DFT results

crystal  space group  case  functional  result
wurtzite gallium nitride  -  In-Ga pair (In$_{\mathrm{Ga}}$–Ga$_{\mathrm{i}}$), charge +3, atom: N with 3 Ga at 1.92 to 1.94 Å and 1 In at 2.10 Å, 2.1 Å from the defect  r2SCAN  ground-state Bader charge of N -1.58 e; defect-induced change in the Bader charge on nitrogen 0.03 e
β-silicon nitride  P6$_3$/m  B-Hf pair (B$_{\mathrm{Si}}$–Hf$_{\mathrm{Si}}$), charge -1  r2SCAN  Bader charge on a single N atom at 3.2 Å from the defect centre -2.15 e; mean QTAIM charge q(Si) of 2 atoms 3.4 Å from the centre of the defect 3.09 e; Bader charge on a single N atom at 3.6 Å from the defect centre -2.32 e; mean QTAIM charge q(Si) of 2 atoms 4.2 Å from the centre of the defect 3.08 e